Simulation summary

Within GGA-PBE, the (110) surface of HfGeTe$_4$ (Cmc2$_1$, orthorhombic) (d$_{slab}$ = 3.8 Å) is found to have a VBM depth below vacuum of 4.92 eV. The (0001) surface of hexagonal diamond elemental silicon (P6$_3$/mmc, hexagonal) (H-terminated 9.5 Å slab) was studied in GGA-PBEsol, where its VBM depth below vacuum equals 4.61 eV. Within HSE, a sheet of SnBiSbSe4 (R3m) (1 layer) (remark: doubtful) is found to have a VBM depth below vacuum of 5.73 eV. Within GGA-PBEsol, the (110) surface of zinc-blende GaP (F-43m) (5.8 Å film) is found to have a VBM depth below vacuum of 5.42 eV. Experimentally, it has an ionisation energy of 5.98 eV (single crystal, (110) face, 1x1 surface). Within GGA-PBEsol, the (001) surface of NaAsF6 (Fm-3m) (12.1 Å film) is found to have a VBM depth below vacuum of 9.66 eV. Within HSE06@PBE, the (100) surface of Na$_5$Cl$_3$I$_2$ (C2/m, monoclinic) (d$_{slab}$ = 18.4 Å) is found to have a VBM depth below vacuum of 7.22 eV. Within r2SCAN+D4, a nanosheet of Al$_2$SeS (R3m, rhombohedral) (2 ML) is found to have a VBM depth below vacuum of 6.06 eV. The (11$\bar{2}$0) surface of InGa$_4$Sb$_5$ (R3m, rhombohedral) (d$_{slab}$ = 4.4 Å) was studied in RPBE, where its VBM depth below vacuum equals 4.59 eV. A nanosheet of BiSbSeTe$_2$ (R3m, rhombohedral) (3 ML) was studied in PBE+D3(BJ) (remark: doubtful), where its VBM depth below vacuum equals 4.91 eV. Within GGA-PBE, the (001) surface of orthorhombic SrCuO$_2$ (d$_{slab}$ = 4.0 Å) is found to have a VBM depth below vacuum of 4.20 eV. Within HSE06@PBE, the (100) surface of Tl$_2$ZnGeSe$_4$ (I$\bar{4}$2m, tetragonal) (d$_{slab}$ = 7.9 Å) is found to have a VBM depth below vacuum of 6.16 eV. A nanosheet of B$_4$N$_3$P (R$\bar{3}$m, rhombohedral) (5 ML) was studied in HSE06@PBE (remark: doubtful), where its VBM depth below vacuum equals 6.52 eV. The (11$\bar{2}$0) surface of Mg$_2$SSe (R$\bar{3}$m, rhombohedral) (d$_{slab}$ = 9.4 Å) was studied in RPBE, where its VBM depth below vacuum equals 4.69 eV. A nanosheet of diantimony tritelluride (R$\bar{3}$m, rhombohedral) (2 ML) was studied in r²SCAN, where its VBM depth below vacuum equals 4.69 eV. A nanosheet of lead(II) selenite (P2$_1$/m, monoclinic) (1-layer-thick film) was studied in r2SCAN+rVV10, where its VBM depth below vacuum equals 6.18 eV. Within r2SCAN+D3(BJ), a sheet of InSb2S4Cl (C2/m) (2 layers) is found to have a VBM depth below vacuum of 6.11 eV.